Calculated properties

HSE06 on r2SCAN geometries run on amorphous InGaZnO₄ (a-InGaZnO₄), Zn atom (neighbours O at 1.89, 1.89 and 2.12 Å; H at 1.65 Å; nearest metal Ga at 2.89 Å; 1.65 Å from the defect) at an O vacancy holding one H (charge 0; as H on metal; the missing O was bonded to 2 Ga and 1 Zn; nearest metals Ga at 1.7 Å, Ga at 1.8 Å, Zn at 2.0 Å, Zn at 3.8 Å and In at 3.8 Å) (remark: a learned potential made the glass; it may ionize in a larger cell; this form is never the stable one in HSE06) finished: s-orbital spin population in the atom's PAW sphere = 0.009 electrons, p-orbital spin population in the atom's PAW sphere = 0.014 electrons, local d spin magnetization in the PAW sphere = 0.010 electrons